rigid-ion Morse (force field) run on orthorhombic Mg1 O7 Zn6 (Imm2) (remark: without LO-TO splitting) finished: highest Γ-point phonon frequency = 679 cm-1
DFT-LDA run on HfZrCl8 (P2), +2% biaxial strain in the (100) plane (remark: doubtful) finished: harmonic mean of the directional hole effective masses = 2.012 m_e
DFT (PBE) run on elpasolite Cs2KGaF6 finished: Poisson's ratio (Hill) = 0.286, longitudinal sound speed in the polycrystalline material = 3.642 km/s, transverse elastic wave velocity in the polycrystal = 1.993 km/s, Debye temperature derived from elastic moduli = 246.8 K
LAK run on W2MoReS8 (P3m1) (remark: doubtful: it includes the strain energy of another functional's geometry) finished: formation energy from the elements = -0.72 eV atom⁻¹
r2SCAN0 run on zinc-blende InP, +1.2% (001) biaxial strain finished: theoretical smallest direct gap = 2.231 eV [measured: unstrained InP (sphalerite, F-43m): band gap = 1.35 eV (at Γ)]
vdW-DF-C09 run on marcasite-type RuSb2, -1.2% (001) biaxial strain finished: softest optical mode frequency at q = 0 (negative if unstable) = 89.44 cm-1
MACE-MPA-0 (machine-learned potential) run on AgPtAu2 (P-6m2) (remark: without LO-TO splitting) finished: highest Γ-point phonon frequency = 136 cm-1
DFT-LDA run on Ba3Ti2SnO9 (Cmmm) (remark: doubtful: it includes the strain energy of another functional's geometry) finished: formation energy from the elements = -3.17 eV atom⁻¹
TPSS run on cubic BaZrO3 (Pm-3m) finished: m_e* = 0.50 m_e
SevenNet-0 (machine-learned potential) run on monoclinic O4 Si1 Sn1 (P2), -1% (001) biaxial strain finished: strain energy = 0.435 meV/atom, direction-averaged in-plane stress σ_ip (positive for tension) = -0.444 GPa
DFT (PBEsol) run on CaInAs (P63/mmc) finished: softest optical mode frequency at q = 0 (negative if unstable) = 37.59 cm-1
DFT (PBEsol) run on monoclinic Co1 Pd1 (Pm) finished: shortest bond length from Co to its first coordination sphere = 2.459 angstrom, longest Co–neighbour distance in the first coordination sphere = 2.800 angstrom